formula; space group; functional; mass density [g/cm^3]; decomposition energy (negative if stable) [meV/atom]; energy of cohesion [eV atom⁻¹]; electronic density of states at the Fermi level N(EF) [per eV per atom]
Ta3SiC; Cmcm; r²SCAN; 13.68; 12; 7.87; 0.40
Hf2ZrAl; #194; r²SCAN; 9.22; 220; 5.57; 1.04